DFT results

At the r²SCAN-D4/SMD//B3LYP-D4 level, the aqueous cleavage of the Si-O bond of Si-OH at a corner of the cube Si8O12, whose other corners bear H (a cluster model of SiO2) by water (associative reaction in pure water with 3 more waters included explicitly) (remark: this method missed its lab check; in ωB97M-V/SMD it lies below a neighboring minimum, so is no barrier from that side) shows a Gibbs energy of the second transition state relative to the separated reactants (2 H transfers, 25 °C) of 76.0 kJ/mol and a Gibbs energy of the third transition state relative to the separated reactants (2 H transfers, 25 °C) of 73.9 kJ/mol.
According to PBEsol ΔSCF on r²SCAN+rVV10 geometries, an N atom (in C2H6N; bonded to 2 C, and to Si of the surface) of reacted Zr(NMe2)4 (split into C6H18FN3Zr (with F from the slab, with no bond to the surface) and C2H6N (on Si)) on β-Si3N4 (0001) covered by 6.0 F and 6.0 NH per square nanometre (adsorbate coverage of 0.67 per nm²) (remark: not checked against measurements; other products may be lower) has a core-level N 1s binding-energy shift (relative to N bonded to 2 C and Zr in gaseous Zr(NMe2)4) of 0.89 eV.
At the r²SCAN level, the point defect Ge_Zn in zinc-blende ZnS (space group F-43m) (charge 0, atom: S with 3 Zn at 2.31 to 2.32 Å and 1 Ge at 2.57 Å, 2.6 Å from the defect) shows a Bader charge of S (ground state) of -0.94 e and a change in the Bader charge of S (from the perfect crystal) of 0.01 e.
At the HSE06 (partly with r²SCAN force constants) + T-matrix and Boltzmann transport level, the point defect As_Zn in ZnTe (space group F-43m) (defect charge +1, conc. 1E20 cm-3, temp. 300 K, relaxation-time approx., w/o free-carrier scattering) (remark: the same calculation in r2SCAN missed its lab check on dopants that give free carriers; the defect's scattering is probably a little low; from a small supercell, whose images affect the defect strongly) shows a phonon frequency (below which 50% of the heat is carried) of 1.2 THz and a phonon mean free path (below which 50% of the heat is carried) of 79 nm.
At the r²SCAN ΔSCF on r²SCAN+rVV10 geometries level, a surface Zn atom (bonded to 3 O, and to O of the adsorbate; level with the adsorbate-free surface's top heavy atom) beside intact adsorbed MoO2Cl2 on bare wurtzite ZnO(10-10) (coverage 0.75 per nm²) (remark: its lab check passed, but had no case like this; partly dissociated, with a bond stretched by over 18%; its calibration, in a metal, may not carry over; at best metastable, as a reacted form is lower) shows a core-level Zn 2p3/2 binding energy (from the vacuum level of the adsorbate-free surface, calibrated to one measured line) of 1026.31 eV.
At the ωB97M-V/C-PCM//B3LYP-D4 level, the aqueous cleavage of the Ge-O bond of Ge(GeH3)(OH)2-OGeH3 (a cluster model of germanium's native oxide) by water (associative reaction in pure water with 3 more waters included explicitly) (remark: this method missed its lab check; the change with temperature is unreliable) shows a log10 of the Eyring rate per bond in s⁻¹ (80 °C, in pure water) of -1.6 and a log10 of the Eyring rate per bond in s⁻¹ (160 °C, in pure water) of -0.8.
At the r²SCAN level, an O atom (bonded to 2 Ga and 1 Zn; 3.62 Å from the defect) at an O vacancy (charge +2; the missing O was bonded to 2 In, 1 Ga and 1 Zn; nearest metals In at 2.3 Å, In at 2.3 Å, Ga at 2.3 Å, Zn at 2.4 Å and Ga at 3.6 Å) in a-In–Ga–Zn–O with cation ratio In:Ga:Zn = 3:2:1 (remark: such values missed their lab check; a learned potential made the glass; includes a lasting rearrangement of the glass) shows a quadrupole coupling C_Q of ¹⁷O of 4.49 MHz and a field-gradient asymmetry η of 0.41.
At the PBEsol ΔSCF on r²SCAN+rVV10 geometries level, an N atom (bonded to 2 H and C, and to Cu of the surface) of intact adsorbed aniline on bare Cu2O(111) (coverage 0.81 per nm²) (remark: its lab check passed, but had no case like this; another termination may be more stable; the surface is metastable, as it has a lower form; includes a rearrangement of the slab) shows a core-level N 1s binding energy (from the vacuum level of the adsorbate-free surface, calibrated to one measured line) of 406.13 eV.
At the r²SCAN level, AlN (P63mc) with Ge on 1.39% of the Al sites (6.7×10²⁰ cm⁻³) (periodic array of neutral dopants, at the undoped r2SCAN lattice) (remark: not checked against measurements) shows a mean linear lattice strain if the cell were freed of 0.139 %, a lattice strain along c if the cell were freed of 0.267 %, a lattice strain perpendicular to c if the cell were freed of 0.076 %, a linear lattice strain per dopant density of 2.09 Å³ and a calculated change in the band gap from the dopants' lattice strain alone of -0.028 eV.
According to HISS, the point defect Mo_Si in β-SiC (spin magnetic moments of 0 and 1 μB in charge states +2 and +1, respectively) (remark: such values missed their lab check) has a relaxation energy (charge +2, from the geometry of charge +1) of 0.37 eV, a Huang Rhys factor (charge +2, from the geometry of charge +1) of 4.2, an effective phonon energy (charge +2, along the +2/+1 configuration coordinate) of 82 meV, a relaxation energy (charge +1, from the geometry of charge +2) of 0.38 eV, a Huang Rhys factor (charge +1, from the geometry of charge +2) of 4.3 and an effective phonon energy (charge +1, along the +2/+1 configuration coordinate) of 81 meV.
At the HSE level, interstitial Mo in wurtzite GaN (space group P63mc) (charge +1, spin 1/2, about C3v symmetry, nucleus: N with 4 Ga at 1.92 to 2.20 Å and 1 Mo at 2.25 Å, 2.25 Å from the atom with the most spin, mean of 3 alike) shows an isotropic ¹⁴N hyperfine coupling a of 1.30 MHz, an axial ¹⁴N hyperfine coupling b (A∥ = a + 2b) of 2.20 MHz, a quadrupole coupling eQVzz/h of ¹⁴N of 0.68 MHz, a field-gradient asymmetry η of 0.16, a net spin on the atom (in its Voronoi cell) of 0.046 electrons and a net s spin on the atom (in its PAW sphere) of 0.001 electrons.
At the PBEsol on r²SCAN geometries level, P_Zr in a-Zr41Si11N48 (avg. over sites) (remark: not checked against measurements; a learned potential made the glass; some hops differ from the host atom's; some hops don't start from their lowest state; sites were chosen for an easy hop of the host's atom) shows a binding energy to a neighbouring Zr vacancy (positive if they attract) of 0.18 eV and an activation energy of the vacancy hop relative to Zr's own (barrier difference less binding) of -1.15 eV.
At the r²SCAN+rVV10 level, a Cl atom (bonded to 2 Hf of the surface) of the adsorbed product of the step SiCl4 → SiCl3* + Cl* on clean m-HfO2(-111) (adsorbate coverage of 0.76 per nm²) (remark: the product may have lower forms) shows a shortest bond length Cl-Hf (to the surface) of 2.55 Å, a longest bond length Cl-Hf (to the surface) of 2.99 Å and a height above the adsorbate-free surface's top heavy atom of 0.9 Å.
According to r²SCAN ΔSCF, a Ga atom (with a share of the trapped electrons; neighbours O at 1.85, 1.87 and 1.89 Å; nearest metal Ga at 2.39 Å; 3.36 Å from the defect) at interstitial H (charge -1; as a hydroxyl; nearest metals Ga at 2.3 Å, Ga at 2.5 Å, Ga at 2.6 Å, Zn at 2.7 Å and Ga at 2.9 Å) in amorphous Ga-Zn oxide (Ga:Zn = 5:1) (remark: not checked against measurements; a learned potential made the glass; metals trap two of the electrons; without the cell's charged background, about 0.2 eV higher per unit of positive charge) has a core-level Ga 2p binding-energy shift (relative to its element's mean in the defect-free film) of -0.40 eV.
At the HISS level, a regular Si-O bond near the interface of Si4O5N2 on Si(001) (1.4 Å into the amorphous Si4O5N2 from interface 1, total charge 0, reaction: among the atoms of Si-O + H2, a step that breaks H-H and forms Si-H and O-H) (remark: one path at one site in one model; a more direct path may be much lower; the products have a lower arrangement; not checked against measurements) shows a reverse barrier of 1.35 eV.
According to r²SCAN on HSE06 geometries, S on Ge's site next to interstitial O in diamond-cubic Ge (space group Fd-3m) (at the measured lattice, charge +1, spin 1/2, about C1 symmetry, nucleus: Ge with 4 Ge at 2.44 to 2.45 Å, 6.08 Å from the atom with the most spin) (remark: the isotropic part lacks core polarization) has an isotropic ⁷³Ge hyperfine coupling a of -18.5 MHz and an axial ⁷³Ge hyperfine coupling b (A∥ = a + 2b) of -1.08 MHz.
According to harmonic transition-state theory on rev-vdW-DF2, MoCl4(a) + Si(a) → MoCl3(a) + SiCl(a) on Mo5Si3(110) (Si-terminated) (remark: this method missed its lab check on barriers; the barrier may be far too high, as the path may not begin at the reactant's lowest pose; the path may not begin at the reactant's pose) has a log10 of the backward rate constant in s⁻¹ (300 °C, per site at unit coverages) of -4.7.
At the r²SCAN on r²SCAN+rVV10 geometries level, intact adsorbed AlMe2Cl on a-SiO2 with F coverage of 4.1 nm⁻² (adsorbate coverage of 0.69 per nm²) (remark: one small patch, and a learned potential made the glass; the surface is metastable, as it has a lower form; at best metastable, as a reacted form is lower) shows a shift of the vacuum level by the adsorbate (relative to the adsorbate-free surface) of 0.05 eV.
According to r²SCAN ΔSCF on r²SCAN+rVV10 geometries, a surface Al atom (bonded to F and 3 N; 1.8 Å below the adsorbate-free surface's top heavy atom; Al-F 1.66 Å, Al-N 1.88 to 1.91 Å) beside intact adsorbed Hf(NMe2)4 on AlN(0001) slab with three F adatoms per four first-layer Al atoms (adsorbate coverage of 1.00 per nm²) (remark: its lab check passed, but had no case like this; the slab has an unscreened polarization field; partly dissociated, with a bond stretched by over 18%; a bond of the surface opens) has a final-state (screening) part of the Al 2p3/2 shift (relative to the substrate's own line) of 0.35 eV.
According to r²SCAN+rVV10, the reaction 1/2 Br2(g) → Br(surface) on initially clean InP(110) after adsorption of 10.9 Br atoms per nm² (lateral cell area of 1.47 nm²) (remark: this method missed its lab check on metals; a rebuilt layer, which a real surface needn't reach) has a mean reaction energy (from zero up to this coverage) of -1.44 eV and a mean reaction energy (from 8.2 per nm² up to this coverage) of -1.00 eV.
At the r²SCAN on HSE06 geometries level, In on Si's site next to Se on Si's site in diamond cubic Si (space group Fd-3m) (charge 0, spin 1/2, about C3v symmetry, nucleus: In with 3 Si at 2.51 Å and 1 Se at 2.74 Å, part of the defect, 4.12 Å from the atom with the most spin) (remark: probably depends on the cell's size; the isotropic part lacks core polarization; in a test radical the isotropic part was over 25% off the all-electron value) shows an isotropic ¹¹⁵In hyperfine coupling a of 21.3 MHz and an axial ¹¹⁵In hyperfine coupling b (A∥ = a + 2b) of 5.79 MHz.
At the HSE06-D3//r²SCAN+rVV10 level, HCOOH on pristine cubic (bixbyite) In2O3(111) (coverage 0.56 per nm², reacted: split into CHO2 (on In) and H (on O), 1 O-H bond opened) (remark: other products may be lower) shows a reactive adsorption energy from the gas (negative if exothermic) of -2.65 eV.
According to HISS, the point defect Pb_Ga in monoclinic Ga2O3 (Ga site surrounded by 6 O atoms averaging 2.00 Å away, m_tot(q = 0) = 1 μB, m_tot(q = -1) = 0 μB) (remark: one charge is never the lowest (negative U); this method missed its lab check) has a transition level above valence band (0/-1) of 3.94 eV and a transition level below conduction band (0/-1) of 1.45 eV.
According to ωB97M-V/C-PCM//B3LYP-D4, F⁻-induced Si–N bond scission in the SiCN model cluster SiF3-NHSi(CH3)3 in water (3 added explicit waters, c(etchant) = 1 mol/L, along the associative path) (remark: this method missed its lab check; ωB97M-V's Si-N barriers are far below those from measured etch rates) has a Gibbs energy barrier at 25 °C (largest rise from the reactants or any minimum reached first) of 46.3 kJ/mol and a log10 of the Eyring rate per bond in s⁻¹ (25 °C, 1 mol/L of etchant) of 4.7.
According to r²SCAN+rVV10, ZnEt2 adsorbed on hydroxylated monoclinic ZrO2(-111), with 2.3 terminal OH, 2.3 bridging OH and 2.3 H2O per nm² (molecular adsorbate, areal density 0.75 nm⁻²) has a net Bader charge on the adsorbate of 0.01 e and a vacuum level shift on adsorption of -0.06 eV.
According to r²SCAN+rVV10//rev-vdW-DF2, NO adsorbed on Rh(111) precovered with 2.5 Me-amd per nm² (1.57 nm² cell, Me-amd: N,N'-dimethylacetamidinate) (remark: the same calculation in rev-vdW-DF2 missed its lab check on clean surfaces; the slab's lower magnetic state isn't used) has an adsorption energy (negative if bound) of -3.00 eV.
According to ωB97M-V/SMD//B3LYP-D4 with 12 explicit outer waters, the solution equilibrium [MoO4]^2- + C7H6O3 <=> [MoO3(C7H4O3)(H2O)]^2- with water as the solvent (ligand, in any protonation state: salicylate) (remark: not checked against measurements, and ωB97M-V/SMD's mean absolute error on binding constants is 2.5 log units) has a log10 of the equilibrium constant at 25 °C of 3.0 and a standard Gibbs energy of reaction at 25 °C of -17.2 kJ/mol.
According to ωB97M-V//ωB97X-D3(BJ), an intermediate minimum on the potential energy surface for the gas-phase ligand exchange BBr3 + TiCl4 → BBr2Cl + TiBrCl3 (singlet, with both the reactant and the product bonds) (remark: not checked against measurements) has an enthalpy at 298 K relative to the separated reactants of 16.6 kJ/mol.
According to RPBE on r²SCAN+rVV10 geometries, a TaC/Hf0.5Zr0.5O2/TaC capacitor (polar Pca2_1 (001) film, (110) electrodes, short-circuited) (single-domain ordered-alloy slab with 8 cation planes, rock-salt-structured TaC strained to match it, abrupt contacts, P = 0 for cubic fluorite) (remark: the same calculation in HSE06 missed its lab check) has an electron barrier (interface that the polarization points away from) of 1.83 eV, an electron barrier (interface that the polarization points toward) of 0.71 eV, a hole barrier (interface that the polarization points away from) of 2.28 eV and a hole barrier (interface that the polarization points toward) of 3.41 eV.
At the r²SCAN+rVV10 level, the reaction BH3 → BH2* + H* (dissociative adsorption) on bare Ta(110) (1.23 nm² cell) shows a Bader charge of the reacting Ta atom at the transition state of 0.29 e, a Bader charge of the reacting B atom at the transition state of 0.46 e and a Bader charge of the reacting H atom at the transition state of -0.48 e.
At the r²SCAN level, the 108 O atoms in a-InGaO (In:Ga = 1:5) (melt-quench model no. 3, without defects) (remark: not checked against measurements; a learned potential made the glass) shows a mean initial-state O 1s binding-energy shift (of the 3 bonded to 2 Ga, relative to the mean of all) of -0.97 eV, a mean initial-state O 1s binding-energy shift (of the 53 bonded to 3 Ga, relative to the mean of all) of 0.15 eV, a mean initial-state O 1s binding-energy shift (of the 6 bonded to 2 In and 1 Ga, relative to the mean of all) of -0.27 eV, a mean initial-state O 1s binding-energy shift (of the 3 bonded to 2 In and 2 Ga, relative to the mean of all) of 0.10 eV and a mean initial-state O 1s binding-energy shift (of the 37 bonded to 1 In and 2 Ga, relative to the mean of all) of -0.09 eV.
According to r²SCAN+rVV10, a bilayer of GaSe-type GaInSe2 (Se-In-Ga-Se from the bottom) on ZrSe2 sliding from AbC AbbA to AbC BccB stacking (sites labeled bottom to top, uppercase for anions and lowercase for cations, strained to the same lattice parameter) (remark: not checked against measurements; the shear stress is rough) has a peak interlayer shear stress (out of AbC AbbA stacking) of 333 MPa.